1. H-terminated Si(110) (one H per top-layer Si atom), surface Si atom (bonded to 3 Si, and to O of the adsorbate; 2.0 Å below the adsorbate-free surface's top heavy atom) beside reacted H2O2 (split into 2 × OH (on Si)), coverage = 0.80/nm2: PBEsol ΔSCF on r2SCAN+rVV10 geometries (remark: other products may be lower) E_B(Si 2p3/2) (adsorbate-free surface E_vac = 0, calibrated to one experimental line) 104.70 eV, Si 2p3/2 core-level shift with respect to the substrate line 0.67 eV
2. additional N atom in a-TiN, one supercell, rate-limiting saddle of the lowest-barrier percolating path, N at 1.72 Å and Ti at 1.92, 2.04 and 2.14 Å nearby, without ZPE: r2SCAN (remark: not checked against measurements; exchange with the host's own atoms wasn't searched, and may be easier; for H in metallic glasses such barriers are mostly above the measured ones; a learned potential made the glass) activation energy for permeation per atom relative to N2 gas 0.95 eV
3. a 5-atom Ru cluster on α-cristobalite SiO2(101) with 4.9 Cl per nm², lowest form found, unreacted with the surface: PBEsol (remark: the same calculation in r2SCAN+rVV10 missed its lab check; may include a change of the surface itself; rests on an intact structure that is metastable against reacting with the surface; the heaped form may be barely stable, or a saddle) binding energy per atom relative to isolated adatoms (positive = bound) 2.79 eV, dissociation energy for loss of one atom as an isolated adatom 4.46 eV
4. Ru at the coincidence interface of Rh(111) with N-terminated wurtzite AlN(000-1), one solute atom per 0.75 nm², matched at 4:3 surface cells, rotated by 30°, AlN strained by -0.1% and -0.1%: RPBE (remark: the same calculation in r2SCAN missed its lab check; an idealized interface, with no sites tried inside the AlN) Δ(2γ_int) per solute atom in the Rice-Wang model, solute on the Rh fracture surface (negative = embrittling) -0.02 eV
5. ordered Hf0.5Zr0.5O2 (space group Pc), yttrium–scandium complex (Y_Hf–Sc_Hf), polar orthorhombic phase, Hf and Zr in alternate (001) planes, charge -1, spin 1/2, about C1 symmetry, nucleus: Hf with 7 O at 2.08 to 2.23 Å, 3.58 Å from the atom with the most spin: HSE06 (remark: this charge is never the stable one; the isotropic part lacks core polarization) smallest-magnitude principal value of the ¹⁷⁷Hf hyperfine tensor -12.3 MHz, principal component of A(¹⁷⁷Hf) with the second-largest magnitude -12.7 MHz, principal component of A(¹⁷⁷Hf) with the largest absolute value -13.4 MHz
6. gallium(III) arsenide, gallium–boron complex (Ga_As–B_Ga), ground-state configuration in each charge state: DD-r2SCAN (remark: the spin is unsure) E(−1/0) - E_VBM 0.46 eV, linear pressure coefficient of ε(0/-1) − E_VBM -27 meV/GPa, ∂(E_CBM − ε(0/-1))/∂P 141 meV/GPa
7. hydroxylated m-HfO2(-111) with 2.3 terminal and 2.3 bridging OH groups per nm², gain peak (mostly the O-H stretch of hydrogen-bonded OH bonded to two Hf) in the infrared difference spectrum (after less before, reacting groups only, field normal to the surface, 20 cm-1 line width) of the step O-H* + HfCp2Cl2 → O-Hf(C5H5)2Cl* + HCl, 1.3 nm² per periodic cell: r2SCAN+rVV10 (remark: such values missed their lab check in r2SCAN+rVV10; other bonds also changed, which the equation doesn't show; the product may have lower forms) harmonic wavenumber 3418 cm^-1
8. the transition state of the gas-phase abstraction Ru(cod)(CO)3 + OH → Ru(cyclo[CH2CH2CHCHCH2CHCHCH])(CO)3 + H2O, doublet path; cod: 1,5-cyclooctadiene: ωB97X-D3(BJ) breaking C–H bond length 1.28 Å, order of the breaking carbon-hydrogen bond from Mayer analysis 0.59, r_O–H (forming bond) 1.34 Å, Mayer bond order between the bond-forming O and H atoms 0.37
9. rhombohedral LaAlO3 (space group R-3c), Ti on Al's site, net spin 0 μB at charge +1 and 1 μB at charge 0: r2SCAN (remark: such energies were too low in their lab check) vertical photoionization energy for electron emission from charge state 0 1.78 eV, vertical luminescence energy for valence-band hole capture, initial defect charge 0 2.61 eV, vertical photoionisation energy for hole release from charge state +1 4.39 eV
10. 4H-SiC (space group P63mc), Sc on Si's site next to interstitial C, 4H polytype, charge -2, spin 1/2, on the quasi-cubic site of Si, about Cs symmetry, nucleus: Si with 4 C at 1.86 to 1.89 Å, 4.41 Å from the atom with the most spin, mean of 2 alike: HSE06 (remark: the isotropic part lacks core polarization) ²⁹Si HFC A_xx (principal value of smallest magnitude) -10.7 MHz, middle principal silicon-29 HFC value by magnitude -10.8 MHz, largest-magnitude principal component of A(²⁹Si) -15.2 MHz
11. a single Fe adatom at a close-packed step of Au(100): RPBE (remark: the same calculation in r2SCAN+rVV10 missed its lab check on barriers) terrace hopping barrier, upper terrace 0.899 eV, activation energy for adatom hopping along the foot of the step 0.481 eV, activation energy for hopping down over the step edge, starting at the upper edge 1.041 eV, Ehrlich–Schwoebel barrier for hopping (step-descent saddle energy minus terrace saddle energy) 0.166 eV, step-edge exchange barrier for downward transport, referenced to the adatom at the upper edge 0.130 eV, ESB for descent by exchange (descent transition state relative to terrace transition state) -0.745 eV
12. freestanding (100)-oriented Hf0.5Zr0.5O2 thin film 6 cation layers thick, cut from the ferroelectric orthorhombic Pca2_1 phase, polar direction c, Hf and Zr on alternate planes, 1×2 cell, adsorbate-free, 2 Sm on the Hf sublattice with 1 O vacancy per 51 Å² cell, dopants in the innermost layers: r2SCAN on r2SCAN+rVV10 geometries (remark: not checked against measurements; the doped film is only metastable; includes a rearrangement of a face) E_sol(Sm), bixbyite Sm2O3 consumed, monoclinic HfO2 released 0.748 eV per Sm
13. oxygen vacancy near the HfO2/Si(001) interface, 6.5 Å into the amorphous HfO2 from interface 1, the upper (001) face of Si against HfO2, total charge +1, reaction: H in the O vacancy → the vacancy + H on a nearby anion: HISS + transition-state theory with a kT/h prefactor (remark: one path at one site in one model; not checked against measurements) log10(k_forward [s⁻¹]), ZPE included, at 125 °C -19.4, log10(k_forward [s⁻¹]), ZPE included, at 400 °C -6.0
14. reaction Ni(dmap)2* → Ni(dmap)* + dmap* on Al/Ni-terminated NiAl(110) precovered with 4.9 C2H5 per nm², 1.64 nm² cell, dmap: 1-dimethylamino-2-propoxide: RPBE//rev-vdW-DF2 (remark: the layer rearranges into a higher form than its reference, and a lower one may exist; any barrier to entering the layer is left out; the saddle is mainly another motion than the bond's breaking; DFT didn't follow the whole path) apparent activation energy relative to the gas-phase reactant 2.73 eV
15. iodine loss from adsorbed SiF2I2 (SiF2I2* → SiF2I* + I*) on the Si/Ti-terminated C54-TiSi2(131) slab with bulk axes a < b < c: rev-vdW-DF2 (remark: this method missed its lab check; it probably has a faster way to split; no saddle, as the path falls straight to the products; a reactant or product has no intact minimum) energy of the highest point on the proposed path relative to the gas-phase reactant -2.26 eV
16. rutile stannic oxide, nickel incorporated on the tin sublattice, charge +1, spin 1/2, about C2v symmetry, nucleus: Sn with 6 O at 2.06 to 2.09 Å, 4.89 Å from the atom with the most spin, mean of 4 alike: r2SCAN on HSE06 geometries site spin magnetisation (Voronoi-cell integration) 0.000 electrons